{"formula": "thermal ALD of Ru on Ru(10-11) from Ru(C6H6)(chd), then N2H4", "case": "doses: 10 Pa for 2 s then 100 Pa for 10 s, with 5 s purges, chd: 1,3-cyclohexadiene", "xc": "a mean-field microkinetic model on r2SCAN+rVV10//rev-vdW-DF2 (worse than guessing on published processes)", "remark": "this model missed its lab check; the model has no sink for the precursor's carbon, so any that stays limits growth; unlimited, CVD-like growth from an endless supply of gas, with solid C favoured; not yet steady", "net Ru loading per cycle at T = 100 °C [atoms/nm²]": 0.46}